PET-OMAD-S (machine-learned potential) gives BaAl2AgSi in I4mm an elastic constant C44 of 55.18 GPa, a Poisson's ratio (Hill average) of 0.238, a longitudinal speed of sound in a polycrystal of 4.778 km/s, a transverse speed of sound in a polycrystal of 2.802 km/s and an elastic Debye temperature of 332.2 K.

PET-MAD-S 1.6 (machine-learned potential) predicts that SrMg2AsP in P-3m1 (2 + 2 superlattice) has an elastic constant C44 of 44.31 GPa, a Poisson's ratio (Hill average) of 0.176, a longitudinal speed of sound in a polycrystal of 5.633 km/s, a transverse speed of sound in a polycrystal of 3.532 km/s and an elastic Debye temperature of 400.7 K.

SevenNet-0 (machine-learned potential) predicts that Ga4GeBi2Se in I-42m, #121 has an elastic constant C44 of 13.06 GPa, a Poisson's ratio (Hill average) of 0.349, a longitudinal speed of sound in a polycrystal of 2.859 km/s, a transverse speed of sound in a polycrystal of 1.376 km/s and an elastic Debye temperature of 149.9 K.

DFT (PBEsol) predicts that Nb2WMo in Fm-3m has an elastic constant C44 of 72.60 GPa, a Poisson's ratio (Hill average) of 0.335, a longitudinal speed of sound in a polycrystal of 5.537 km/s, a transverse speed of sound in a polycrystal of 2.758 km/s and an elastic Debye temperature of 362.8 K.